With HSE06, we obtain for Ba2GaSnAs in P21/m a calculated minimum direct band gap of 0.651 eV.
Calculations on Ag$_5$Al$_2$ in P-1, #2 with PET-OMat-S (machine-learned potential) yield an average volume per atom of 17.1 Å³ per atom.